Simulation summary

ordered LaZnGe0.5Sn0.5 [P-6m2] by DFT-HSE06 → mean density of states in a window of roughly ±0.2 eV centred on EF 0.546 states/eV per atom, shear modulus (VRH average) 51.85 GPa, aggregate Young's modulus Y (VRH) 124.5 GPa, elastic constant C11 155.5 GPa, elastic constant C12 43.28 GPa, elastic constant C13 35.03 GPa